The (Mg_Al–V_N) defect complex in aluminum nitride (AlN) (charge +1, spin 1/2, about Cs symmetry, nucleus: Al with 3 N at 1.83 to 1.85 Å, with the most spin, mean of 2 alike) was studied in DD-PBE0 on HSE06 geometries (remark: the isotropic part lacks core polarization), where its ²⁷Al isotropic hyperfine coupling constant equals 58.8 MHz and its ²⁷Al anisotropic hyperfine constant b (A∥ = a + 2b) equals 13.5 MHz.
Within PBEsol on HSE06 geometries, the (Hf_Al–H_i) defect complex in theta-alumina [C2/m, no. 12] (charge +1, spin 1/2, on the Al site with 6 O at a mean 1.93 Å, about Cs symmetry, nucleus: Al with 6 O at 1.88 to 2.00 Å, 4.75 Å from the atom with the most spin) (remark: this charge is never the stable one; the isotropic part lacks core polarization) is found to have a ²⁷Al isotropic hyperfine coupling constant of 28.0 MHz and a ²⁷Al anisotropic hyperfine constant b (A∥ = a + 2b) of 1.26 MHz.